DFT results

MoO3 (molybdenum trioxide) (space group R3c), gap: G0W0, wavelength: 193, thickness: 500 by r2SCAN+U with independent particles and G0W0's gap, at long wavelengths → index of refraction n(λ → ∞) at the independent-particle level 2.30, zero-frequency birefringence at the independent-particle level 0.288 [measured: MoO3 (Pnma): refractive index 2.3]
AsNdSe (space group Amm2), gap: HSE06, wavelength: 589, thickness: 500 by r2SCAN+rVV10 with independent particles and HSE06's gap, at long wavelengths → index of refraction n(λ → ∞) at the independent-particle level 3.64, zero-frequency birefringence at the independent-particle level 0.546
F3LiOTi (space group Pc), gap: HSE06, wavelength: 546, thickness: 500 by r2SCAN with independent particles and HSE06's gap, at long wavelengths → index of refraction n(λ → ∞) at the independent-particle level 1.77, zero-frequency birefringence at the independent-particle level 0.204
HgGe2Si2O7 (space group P-1), gap: HSE06, wavelength: 589, thickness: 500 by r2SCAN with independent particles and HSE06's gap, at long wavelengths → index of refraction n(λ → ∞) at the independent-particle level 1.75, zero-frequency birefringence at the independent-particle level 0.276
InKSb4 (space group Pnma), gap: own, wavelength: 589, thickness: 500 by r2SCAN with independent particles and HSEsol's gap, at long wavelengths → index of refraction n(λ → ∞) at the independent-particle level 3.41, zero-frequency birefringence at the independent-particle level 0.349
ZnAl2Te4 (zinc aluminum telluride) (space group I-4), gap: HSE06, wavelength: 193, thickness: 500 by r2SCAN with independent particles and HSE06's gap, at long wavelengths → index of refraction n(λ → ∞) at the independent-particle level 2.68, zero-frequency birefringence at the independent-particle level 0.004
FeF4 (iron tetrafluoride) (space group Fdd2), gap: HSE06, wavelength: 193, thickness: 500 by r2SCAN+U with independent particles and HSE06's gap, at long wavelengths → index of refraction n(λ → ∞) at the independent-particle level 1.81, zero-frequency birefringence at the independent-particle level 0.163
ordered Cu2MgHf0.5Ti0.5O4 (space group C2), gap: HSE06, wavelength: 589, thickness: 500 by r2SCAN with independent particles and HSE06's gap, at long wavelengths → index of refraction n(λ → ∞) at the independent-particle level 2.26, zero-frequency birefringence at the independent-particle level 0.120
CuNb2HS4 (space group Pmma), gap: HSE06, wavelength: 589, thickness: 30 by r2SCAN with independent particles and HSE06's gap, at long wavelengths → index of refraction n(λ → ∞) at the independent-particle level 3.08, zero-frequency birefringence at the independent-particle level 0.395
Lu2S4Zn (space group P3m1), gap: HSE06, wavelength: 589, thickness: 500 by r2SCAN+rVV10 with independent particles and HSE06's gap, at long wavelengths → index of refraction n(λ → ∞) at the independent-particle level 2.40, zero-frequency birefringence at the independent-particle level 0.006
B3KS5 (space group C2), gap: HSE06, wavelength: 589, thickness: 500 by r2SCAN with independent particles and HSE06's gap, at long wavelengths → index of refraction n(λ → ∞) at the independent-particle level 2.10, zero-frequency birefringence at the independent-particle level 0.416
Mg6O8Ta (space group Cmme), gap: G0W0, wavelength: 589, thickness: 500 by r2SCAN with independent particles and G0W0's gap, at long wavelengths → index of refraction n(λ → ∞) at the independent-particle level 1.83, zero-frequency birefringence at the independent-particle level 0.214